Calculated properties

## CoNi3CuAl5 (P4mm, No. 99)
DFT-LDA results
density of states within about 0.2 eV of the Fermi level: 0.421 states/eV per atom
spin polarisation near the Fermi level: 4.76 %
largest spin moment on one atom: 0.330 μB

## GeSi5C2 (R3m, No. 160), +2% biaxial strain in the (0001) plane
DFT-LDA results
density of states within about 0.2 eV of the Fermi level: 0.206 states/eV per atom

## BaSiN2 (P-6m2, No. 187)
rev-vdW-DF2 results
density of states within about 0.2 eV of the Fermi level: 0.437 states/eV per atom
mean Fermi velocity: 5.609 10⁵ m/s

## NiTi2 (Fm-3m)
optB86b-vdW results
density of states within about 0.2 eV of the Fermi level: 1.823 states/eV per atom
mean Fermi velocity: 1.923 10⁵ m/s

## PtCu4 (R-3m, No. 166), +0.5% biaxial strain in the (0001) plane
WC results
density of states within about 0.2 eV of the Fermi level: 0.331 states/eV per atom
energy relative to the unstrained cell: 0.946 meV/atom
mean in-plane stress, positive in tension: 2.118 GPa

## ZrCl3 (P63/mcm)
r2SCAN+rVV10 results
remark: doubtful
density of states within about 0.2 eV of the Fermi level: 0.288 states/eV per atom

## PbSi3C (C2/m, No. 12), at 8 GPa
DFT-LDA results
density of states within about 0.2 eV of the Fermi level: 0.230 states/eV per atom

## rock-salt SnP (Fm-3m)
DFT-LDA results
density of states within about 0.2 eV of the Fermi level: 0.306 states/eV per atom
mean Fermi velocity: 14.42 10⁵ m/s

## MgMn (Pm-3m, No. 221), on the lattice of LiMg
WC results
density of states within about 0.2 eV of the Fermi level: 0.868 states/eV per atom
mean Fermi velocity: 4.315 10⁵ m/s
spin polarisation near the Fermi level: -56.65 %
largest spin moment on one atom: 3.663 μB

## AgGaSeTe (P4mm, No. 99), on the lattice of NaGaSeTe
SCAN results
density of states within about 0.2 eV of the Fermi level: 0.353 states/eV per atom
mean Fermi velocity: 7.279 10⁵ m/s

## B2 PtMn
GGA-PBEsol results
remark: not the ground state; doubtful
density of states within about 0.2 eV of the Fermi level: 0.689 states/eV per atom
mean Fermi velocity: 4.532 10⁵ m/s
spin polarisation near the Fermi level: -49.28 %

## SrNbO2Se (P4/mmm), at 5 GPa
DFT-LDA results
density of states within about 0.2 eV of the Fermi level: 0.283 states/eV per atom

## white tin (Sn)
TPSS results
density of states within about 0.2 eV of the Fermi level: 0.481 states/eV per atom
mean Fermi velocity: 12.74 10⁵ m/s

## IrNi3Ge2Si2 (Pm, No. 6), +3% biaxial strain in the (001) plane
r2SCAN meta-GGA results
density of states within about 0.2 eV of the Fermi level: 0.298 states/eV per atom

## WPBr (P-6m2, No. 187)
DFT-LDA results
density of states within about 0.2 eV of the Fermi level: 0.819 states/eV per atom

## Mo2Ti2CN3 (R3m, No. 160)
r2SCAN meta-GGA results
density of states within about 0.2 eV of the Fermi level: 0.474 states/eV per atom